Simulation summary

DFT-PBEsol gives PbMg2S2Se [Cmc21] a ΔHf of -1.03 eV per atom.

r2SCAN+SOC gives Ca2SrBr6 [P-62m, no. 189] a ΔHf of -2.38 eV per atom.

DFT-PBEsol gives MgB2C2 [Pnnm] a ΔHf of -0.15 eV per atom.

DFT-r2SCAN predicts that Sn4P5N3 [R3, no. 146] has a ΔHf of 0.19 eV per atom.

DFT-r2SCAN gives LaPt4Zn [P-6m2, no. 187] a ΔHf of -0.86 eV per atom.

DFT-r2SCAN predicts that CoWN2 [P63mc] (remark: not the ground state) has a ΔHf of -0.28 eV per atom.

rev-vdW-DF2 predicts that Au2LiZn4 [R-3m] (remark: doubtful: it includes the strain energy of another functional's geometry) has a ΔHf of -0.27 eV per atom.

DFT-PBEsol gives CsYTeSe [R3m, no. 160] a ΔHf of -1.57 eV per atom.